Fm-3m NbC (100) with a Fm-3m Au (100) overlayer | r2SCAN+rVV10 | ideal work of separation 1.78 J m⁻² | closest atomic contact across the interface 2.24 Å | contact potential difference V_CPD 1.42 eV